Calculated properties

Task: estimate the PET-OMAD-S (machine-learned potential) result for Hf8C3N3 (C2/m) (-1% biaxial strain in the (001) plane).
Answer: strain energy per atom 3.561 meV/atom and average in-plane stress (tensile positive) -4.346 GPa

Task: estimate the r²SCANh result for LuSc3Ga2Al2O12 (R3) (+2.4% uniaxial strain along [0001]) (remark: doubtful: it includes the strain energy of another functional's geometry).
Answer: strain energy per atom 10.06 meV/atom

Q: What does DFT (LDA) give for a sheet of Ge2SSe (+2% biaxial strain in its plane)?
A: The strain energy per atom is 6.546 meV/atom and the average in-plane stress (tensile positive) is 1.323 N/m.

Task: estimate the MACE-MPA-0 (machine-learned potential) result for a nanosheet of SnS2 (tin disulfide) (+1% in-plane biaxial strain).
Answer: strain energy per atom 2.328 meV/atom and average in-plane stress (tensile positive) 0.910 N/m

Q: What does DFT (LDA) give for Ag3Cu2NiSn2 (Pmm2) ((010) in-plane biaxial strain of -1.5%) (remark: doubtful)?
A: The strain energy per atom is 3.753 meV/atom.

Task: estimate the PET-OMAD-S (machine-learned potential) result for K2Sr3La2O7 (Immm) (+1.2% uniaxial strain along [100]).
Answer: strain energy per atom 1.154 meV/atom and tension-positive uniaxial stress 1.540 GPa

Q: What does RPBE give for a sheet of GaS (-0.5% uniaxial strain in its plane, at right angles to a shortest lattice vector)?
A: The strain energy per atom is 0.183 meV/atom and the 2D uniaxial stress σ (positive in tension) is -0.396 N/m.

Task: estimate the DFT-PBE result for MgCdZn2O4 (Pm) ((100) in-plane biaxial strain of +2%).
Answer: strain energy per atom 2.554 meV/atom and average in-plane stress (tensile positive) 1.528 GPa